A neutral vacant Th site in CaRb2Se4Th (P2/m, #10) (calculated in a cell of 32 atoms) was studied in r2SCAN, where its total magnetization of the cell equals 4 Bohr magnetons. Li substituting for Cu (site 1 of 3) in γ-CuMoO4 (P-1) (1 in 6) was studied in r²SCAN+rVV10, where its total magnetization of the cell equals 4 Bohr magnetons and its maximum site-projected spin moment equals 0.698 Bohr magnetons. Within PBEsol+U, Ti at the Cd position in chalcopyrite CdP2Si (substitution level 1/10) is found to have a total magnetization of the cell of 2 Bohr magnetons and a maximum site-projected spin moment of 1.303 Bohr magnetons. Neutral N in an interstitial position in AsCa3P2 (P-62m, #189) (calculated in a cell of 36 atoms) was studied in r2SCAN, where its total magnetization of the cell equals 1 Bohr magnetons and its maximum site-projected spin moment equals 0.187 Bohr magnetons.